Compound, System, Method, Remark, Length of the shortest titanium–nitrogen bond [Å], Longest Ti–N bond length [Å], Ti(surface)-I(adsorbate) bond distance [Å]
clean (100)-oriented TiN surface, "surface Ti atom (bonded to 5 N, and to I of the adsorbate; 0.1 Å below the adsorbate-free surface's top heavy atom; one of 3 alike) beside reacted SiI4 (split into I3Si (on Ti) and I (on Ti)), 0.86 nm⁻² coverage", r2SCAN+rVV10, other products may be lower, 2.06, 2.13, 3.02